We ran r²SCAN on CuNb2Si2(1 0 0) surface [P4/mbm] and found that its work function is 4.34 eV.
When LiSn4S8 [R-3m] is calculated with r2SCAN+rVV10, the spin polarisation of the current, negative for the minority spin is 0.00 %, the root-mean-square Fermi velocity is 4.97 10⁵ m/s, the lowest plasma frequency of any direction is 1.27 eV, the resistivity times mean free path is 48.6 10⁻¹⁶ Ω m², the resistivity times mean free path, along the best axis is 36.9 10⁻¹⁶ Ω m² and the resistivity times mean free path, along the worst axis is 133.6 10⁻¹⁶ Ω m².
We ran G0W0@r2SCAN on GeI2Sc2 [R-3m] and found that its electrons' onset of fast impact ionisation by G0W0 is 3.57 eV, its calculated band gap by G0W0, as the ionisation rates use it is 0.66 eV, its holes' onset of fast impact ionisation by G0W0 is 3.8 eV and its lifetime of electrons 15 eV above the conduction bottom by G0W0 is 0.41 fs.
When AsNbO5 [Cc] is calculated with r²SCAN, the electronic permittivity is 3.85, the lowest optical vibration at Γ is 72 cm⁻¹, the highest vibration at Γ, with the longitudinal shift is 1011 cm⁻¹ and the mean frequency of the polar vibrations is 264 cm⁻¹.
We ran r2SCAN, harmonic on BC2Y2 [I4/mmm] and found that its lowest optical phonon at Γ (negative if imaginary) by r2SCAN is 136 cm⁻¹, its highest phonon at Γ without the LO shift by r2SCAN is 1294 cm⁻¹, its lowest phonon among the waves that double the cell (negative if imaginary) by r2SCAN is 34 cm⁻¹, its most imaginary phonon (negative, or 0 if there is none) by r2SCAN is 0 cm⁻¹, its top of the phonon spectrum by r2SCAN is 1310 cm⁻¹ and its mean phonon frequency by r2SCAN is 400 cm⁻¹.
When ScGe3Te6 [P21/m] is calculated with r2SCAN+rVV10, the shear modulus is 15 GPa and the Young's modulus is 37 GPa.
We ran r²SCAN on KCu3P3O8F6 [C2/c] and found that its distance of the first peak above the first inflection is 0.4 eV.
When CaFe2O4-type calcium gallate (gap: HSE06, wavelength: 589, thickness: 500) is calculated with r2SCAN with independent particles and HSE06's gap, the spread of the onset of absorption between polarisations is 0.33 eV, the absorption coefficient at 589 nm is 0.00 per μm, the limiting solar efficiency of a film 500 nm thick is 0.0 %, the electronic permittivity by independent particles is 3.65 and the Abbe number is 53.3.